compound & symmetry & system & method & remark & result \\
\hline
TiMo$_2$SiC$_4$ & P3m1, No. 156 & neutral C-site vacancy (next to 1 Mo and 3 Ti), 32-atom cell & EV93 & doubtful: the cell, or its vacuum, may be too small for this result & density of states within about 0.4 eV of the Fermi level 0.289 states/eV per atom \\
Ir$_2$Zn$_2$B & P4/mbm, No. 127 & neutral Zn-site vacancy, 40-atom cell & DFT-HSE06 & - & density of states within about 0.4 eV of the Fermi level 0.255 states/eV per atom \\
CaYPt2 & Fm-3m & - & DFT-PBEsol & - & density of states within about 0.4 eV of the Fermi level 0.420 states/eV per atom \\
CaLa$_2$InO & P4/mmm, No. 123 & - & HISS & - & density of states within about 0.4 eV of the Fermi level 0.407 states/eV per atom \\
Nb14B13S & C2 & - & vdW-DF-cx & - & density of states within about 0.4 eV of the Fermi level 0.325 states/eV per atom \\
TaNbMo$_6$ & P4/mmm, No. 123 & neutral Ta-on-Nb antisite, 32-atom cell & DFT-r2SCAN & - & density of states within about 0.4 eV of the Fermi level 0.487 states/eV per atom \\
IrCo$_2$Al$_4$ & R-3m, No. 166 & neutral interstitial N atom, 28-atom cell & DFT-HSE06 & - & density of states within about 0.4 eV of the Fermi level 0.380 states/eV per atom \\
Sr$_2$Pd$_4$PAs$_3$ & P-4m2, No. 115 & As-site Si (5-fold site), 1 in 12 & r2SCAN+SOC & - & density of states within about 0.4 eV of the Fermi level 0.455 states/eV per atom \\
ScCo$_4$Zn & F-43m, No. 216 & - & DFT-PBEsol & - & density of states within about 0.4 eV of the Fermi level 1.157 states/eV per atom; spin polarisation near the Fermi level -54.73 %; largest spin moment on one atom 1.202 μB \\
BaCaGa$_2$Si$_2$ & P6$_3$/mmc, No. 194 & neutral Si-on-Ga antisite, 36-atom cell & vdW-DF3-opt2 & - & density of states within about 0.4 eV of the Fermi level 0.376 states/eV per atom \\
W$_2$RuAl$_5$ & P4/mmm, No. 123 & Al-site Sn (next to 8 Al and 4 W), 1 in 20 & r2SCAN+SOC & - & density of states within about 0.4 eV of the Fermi level 0.547 states/eV per atom \\
NdBi$_2$O$_4$I & P4/mmm, No. 123 & Nd-site La, 1 in 4 & DFT-r2SCAN & - & density of states within about 0.4 eV of the Fermi level 0.058 states/eV per atom; spin polarisation near the Fermi level 99.02 %; net spin moment of the cell 9 μB; largest spin moment on one atom 2.675 μB \\
ScHf$_3$Al$_8$ & P3m1, No. 156 & neutral Sc-on-Hf antisite (next to 12 Al, 3 Hf and 1 Sc), 36-atom cell & DFT-r2SCAN & - & density of states within about 0.4 eV of the Fermi level 0.403 states/eV per atom \\
NbMoS$_2$Se$_2$ & Imm2, No. 44 & - & DFT (LDA) & - & density of states within about 0.4 eV of the Fermi level 0.383 states/eV per atom \\
Ti$_4$Co$_7$Ge$_6$ & Im-3m, No. 229 & Ti-site Zr, 1 in 8 & DFT-HSE06 & - & density of states within about 0.4 eV of the Fermi level 0.579 states/eV per atom \\
Au$_3$Al$_2$ & Pnma, No. 62 & Au-site Cu (next to 6 Al and 4 Au), 1 in 24 & DFT-PBEsol & - & density of states within about 0.4 eV of the Fermi level 0.228 states/eV per atom \\